ωB97X-D3(BJ) run on reaction of Ir(OH)3F3 with H2O to form Ir(OH)4F2 and HF in the gas phase finished: Ir-O distance (new bond, first product) = 1.89 Å, Ir–O Mayer bond order in the first product (new bond) = 1.07, Hirshfeld atomic charge of iridium in product 1 = 0.74 e, r_H–F (new bond in product 2) = 0.93 Å, MBO of the newly formed H–F bond in product 2 = 0.97